{"formula": "Cs₂SnBrClI₄", "sg": "I4mm, #107", "case": "biaxially strained by -1.5% in the (001) plane", "xc": "MS2", "remark": "doubtful", "hole mass (harmonic mean over directions) [m_e]": 0.814}
{"formula": "Mg₂Zn₂Se₃Te", "sg": "Pm, #6", "xc": "vdW-DF", "hole mass (harmonic mean over directions) [m_e]": 0.324}
{"formula": "LaScO₃", "sg": "Pnma, #62", "case": "with the lattice vectors of LaLuO₃", "xc": "PBEsol", "hole mass (harmonic mean over directions) [m_e]": 1.527}
{"formula": "Si₃Ge₃N₈", "sg": "Cc, #9", "xc": "r2SCAN+rVV10", "hole mass (harmonic mean over directions) [m_e]": 1.466}
{"formula": "PbSnI6", "case": "sheet, +2.4% biaxial strain in its plane", "xc": "PBEsol", "hole mass (harmonic mean over directions) [m_e]": 1.373, "energy relative to the unstrained cell [meV/atom]": 2.437, "mean in-plane stress, positive in tension [N/m]": 0.249}
{"formula": "BN", "sg": "P6̄m2, #187", "case": "biaxially strained by +3% in the (0001) plane", "xc": "LDA", "remark": "doubtful", "hole mass (harmonic mean over directions) [m_e]": 0.938}
{"formula": "MoSeTe", "sg": "P-6m2", "xc": "optB88-vdW", "hole mass (harmonic mean over directions) [m_e]": 1.054, "shear modulus (Hill average) [GPa]": 30.97, "Young's modulus (Hill average) [GPa]": 77.61, "elastic constant C11 [GPa]": 152.9, "elastic constant C12 [GPa]": 46.06}
{"formula": "ScGa₂AlO₆", "sg": "R3, #146", "xc": "PBE", "hole mass (harmonic mean over directions) [m_e]": 2.140, "shear modulus (Hill average) [GPa]": 89.24, "Young's modulus (Hill average) [GPa]": 232.1, "elastic constant C11 [GPa]": 343.2, "elastic constant C12 [GPa]": 155.2}
{"formula": "MoWS4", "sg": "P-6m2", "case": "-0.8% biaxial strain in the (0001) plane", "xc": "rev-vdW-DF2", "hole mass (harmonic mean over directions) [m_e]": 0.776, "energy relative to the unstrained cell [meV/atom]": 2.228, "mean in-plane stress, positive in tension [GPa]": -2.335}
{"formula": "In₂SeS", "sg": "P6̄m2, #187", "xc": "PBE+D3(BJ)", "hole mass (harmonic mean over directions) [m_e]": 0.155, "shear modulus (Hill average) [GPa]": 15.59, "Young's modulus (Hill average) [GPa]": 39.62, "elastic constant C11 [GPa]": 68.47, "elastic constant C12 [GPa]": 23.79}
{"formula": "InMnF3", "sg": "R3m", "xc": "PBEsol", "remark": "doubtful", "hole mass (harmonic mean over directions) [m_e]": 1.342}
{"formula": "Y3CdAlS7", "sg": "P63", "case": "-0.75% biaxial strain in the (0001) plane", "xc": "PBE", "remark": "doubtful", "hole mass (harmonic mean over directions) [m_e]": 0.850}